Computed values

Crystal; System; Theory; Remark; Core-level Hf 4f7/2 binding-energy shift (relative to the substrate's own line) [eV]
hydroxylated monoclinic HfO2(-111), with 2.3 terminal OH and 2.3 bridging OH per nm²; "Hf atom (in C6H17HfN2; bonded to H and 2 N, and to 2 O of the surface) of the adsorbed product of the step O-Hf(NEtMe)3* → O-HfH(NEtMe)2* + MeN=CHMe (earlier: Hf(NEtMe)4 binds at O-H and loses NEtMe as HNEtMe), coverage 0.76 per nm²"; PBEsol ΔSCF on r2SCAN+rVV10 geometries; "its lab check passed, but had no case like this; the product may have lower forms; less sure for a transition metal in a compound"; -0.73